Simulation summary

clean Si(111)-2×2 with adatoms, band of the symmetric Si-H stretch of SiH2 bonded to two Si (one mode per cell) at the reacting site after the step Si2H6(g) → Si2H5* + H* (at an adatom and the nearest rest atom (bare Si and bare Si)), 1.5 nm² cell
functional: r²SCAN+rVV10
remark: the product may have lower forms
ω_harm: 2167 1/cm
fundamental frequency in the Morse oscillator model: 2088 1/cm
harmonic wavenumber after deuteration (H → D): 1550 1/cm

bare β-Si3N4(0001), band of the umbrella of CH3 bonded to N (4 modes per cell) at the reacting site after the step Hf(NEtMe)4 → Hf(NEtMe)3* + NEtMe*, 1.5 nm² cell
functional: DFT (PBEsol)
remark: such values missed their lab check in r2SCAN+rVV10; the product may have lower forms
intensity-weighted band centre (harmonic): 1357 1/cm